Calculated properties

Experiment gives unstrained RbI (rock salt, Fm-3m) a Poisson's ratio of 0.298 (300 K, Hill average of measured single-crystal constants, ultrasonic pulse). GGA-PBE predicts that RbI in Pm-3m (on the lattice of CsI) has a Poisson's ratio from the Hill-averaged bulk and shear moduli of 0.322.